[PBEsol on HSE06 geometries] GaAs, interstitial C atom, charge 0, spin 1, about Cs symmetry, nucleus: As with 4 Ga at 2.42 to 2.46 Å, 4.92 Å from the atom with the most spin, mean of 2 alike: C_Q(⁷⁵As) = 14.4 MHz, spin density integrated over the atom's Voronoi cell = 0.038 electrons
[r²SCAN on HSE06 geometries] quartz (SiO2) in P3221, As-F pair (As_{Si}–F_{i}), charge -1, spin 1/2, about C1 symmetry, nucleus: As with 4 O at 1.77 to 1.86 Å and 1 F at 1.84 Å, part of the defect and with the most spin (remark: this charge is never the stable one): C_Q(⁷⁵As) = -72.2 MHz, spin density integrated over the atom's Voronoi cell = 0.419 electrons